bare hexagonal La2O3(0001) after exchange of 0.8 O/nm², each for 2 F, A = 1.20 nm² per surface cell; HSE06//r²SCAN+rVV10; highest occupied level of the slab's upper half (relative to vacuum) -6.33 eV; lowest unoccupied level of the slab's upper half (relative to vacuum) -1.17 eV
reconstructed α-cristobalite SiO2(101) with NH2, after adsorbing 1.2 HCl per nm², A = 1.63 nm² per surface cell; HSE06//r²SCAN+rVV10 (remark: the surface is metastable, as it has a lower form); highest occupied level of the slab's upper half (relative to vacuum) -6.50 eV; lowest unoccupied level of the slab's upper half (relative to vacuum) -1.19 eV
hydroxylated (111) surface of MgO bearing 13.1 bridging OH groups per nm², following replacement of 1.1 of these groups per nm² with fluorine, A = 0.92 nm² per surface cell; r²SCAN+rVV10; highest occupied level of the slab's upper half (relative to vacuum) -4.11 eV; lowest unoccupied level of the slab's upper half (relative to vacuum) -0.55 eV
initially bare 4H-SiC(11-20), after adsorbing 14.9 HF per nm², 1.07 nm² cell; HSE06//r²SCAN+rVV10 (remark: a rebuilt layer, which a real surface needn't reach; r2SCAN+rVV10 missed its lab check on level shifts); highest occupied level of the slab's upper half (relative to vacuum) -7.42 eV; lowest unoccupied level of the slab's upper half (relative to vacuum) -3.32 eV